Calculated properties

We ran DFT-HSE06 on tetragonal O6PbSn2Sr (I-42m, #121) and found that its calculated lowest direct band-gap energy E_dir is 3.637 eV and its median of the optical transition energies is 9.161 eV.
We ran revTPSS on trigonal Ba2GaO8Sc3 (P3, #143) (same cell size and shape as Ba2Al3GaO8) and found that its calculated lowest direct band-gap energy E_dir is 3.955 eV.